{"compound": "ZrO2:Zn (Pca2₁, 3.12% cation-site substitution, 1.56% of O sites vacant for charge balance)", "system": "(111) film, in-plane biaxial strain 0%, a single quasi-random Zr31ZnO63 configuration", "method": "r2SCAN+rVV10", "average dynamical charge of Zn, Born (transverse) [e]": 2.42, "average dynamical charge of Zr, Born (transverse) [e]": 5.35, "average dynamical charge of O, Born (transverse) [e]": -2.67}